First-principles data

WMoSSe3 (#6) | PET-MAD-S 1.6+D3(BJ) (machine-learned potential) | energy of formation -0.78 eV/atom
Nb4SeS7 (#156) | r²SCAN+D3(BJ) | energy of formation -1.22 eV/atom
KSO4 (#2) | DFT-r2SCAN | energy of formation -1.63 eV/atom; vs measured: formation enthalpy -458.3 kcal/mol for K2S2O8, or -1.656 eV/atom (298 K)
CoNiCu (P4mm) | SCAN+rVV10 (remark: doubtful: it includes the strain energy of another functional's geometry) | energy of formation 0.08 eV/atom
palladium telluride Pd13Te3 (#227) | DFT-r2SCAN | energy of formation -0.22 eV/atom
Ba3CaTe4 (P2/c) | DFT-HSE06 | energy of formation -1.97 eV/atom
strontium hafnium bismuth oxide Sr2HfBiO6 (#14) | DFT-r2SCAN | energy of formation -2.76 eV/atom
intermetallic BaGaAl (#187) | PBEsol+D3(BJ) (remark: doubtful: it includes the strain energy of another functional's geometry) | energy of formation -0.30 eV/atom
CaLaIrCu (Amm2) | DFT-HSE06 (remark: doubtful: it includes the strain energy of another functional's geometry) | energy of formation -0.43 eV/atom
Magnéli phase Ti8O15 | MS0 (remark: doubtful: it includes the strain energy of another functional's geometry) | energy of formation -3.27 eV/atom; vs measured: formation enthalpy -7105 kJ/mol (298 K)
BeCdSn2P4 (I-4) | DFT-PBEsol | energy of formation -0.13 eV/atom
Ba4Sr2Ca3 (C2/m) | DFT-r2SCAN | energy of formation 0.03 eV/atom
La2SeF2Cl2 (#166), 2D sheet, 1L | vdW-DF2 | energy of formation -3.31 eV/atom
Pd4Ni2Pt3 (Fmm2) | PET-OMat-S (machine-learned potential) | energy of formation -0.03 eV/atom
tantalum tin sulfide TaSn3S8 (#12), 2D sheet, 1L | rVV10 | energy of formation -0.55 eV/atom
magnesium molybdate (#125) | WC | energy of formation -2.40 eV/atom; vs measured: MgMoO4 (C2/m): formation enthalpy -329.9 kcal/mol (298 K)